First-principles data

| formula | symmetry | functional | calculated density [g/cm^3] | energy above the convex hull of competing phases [meV per atom] | cohesive energy [eV/atom] | density of states at the Fermi energy [per eV per atom] |
|---|---|---|---|---|---|---|
| LuP2Pt2Sr | No. 164 | r2SCAN | 9.87 | -12 | 5.39 | 0.17 |